HISS run on V_As–2F complex near the Al2O3/As-terminated In0.5Ga0.5As(001) interface, top interface Al2O3/In0.5Ga0.5As(001) with As termination, no. 1, 1.1 Å on the In0.5Ga0.5As side (remark: one site in one model; one charge is only metastable; the same calculation in HSE06 missed its lab check) finished: Fermi level position above the In0.5Ga0.5As VBM where the stable charge state changes between +1 and 0 = 1.19 eV, Fermi level position above the In0.5Ga0.5As VBM where the stable charge state changes between +1 and -1 = 1.04 eV, Fermi level position above the In0.5Ga0.5As VBM where the stable charge state changes between 0 and -1 = 0.89 eV